Computed values

| Crystal | Symmetry | Case | Functional | Surface formation energy [J/m²] |
|---|---|---|---|---|
| orthorhombic WSnO$_4$ | Cmmm | (100) facet, 10.2 Å film | DFT-PBEsol | 1.2 |